{"formula": "ZrTi2Mo", "sg": "P4/mmm", "case": "V substituting for Ti, 1 in 16", "xc": "r2SCAN", "substitutional energy [eV]": 0.10}
{"formula": "B20 nickel monosilicide", "sg": "P2₁3", "case": "Cd replacing Si, on 1 of 16 sublattice sites", "xc": "PBEsol", "substitutional energy [eV]": 0.62}
{"formula": "MgHgS2", "sg": "R-3m", "case": "I substituting for S, 1 in 14", "xc": "LAK", "remark": "doubtful: it includes the strain energy of another functional's geometry", "substitutional energy [eV]": 1.58}
{"formula": "SrCu₂GeSe₄", "sg": "Ama2", "case": "B replacing Ge, on 1 of 4 sublattice sites", "xc": "HSE06", "substitutional energy [eV]": 1.48}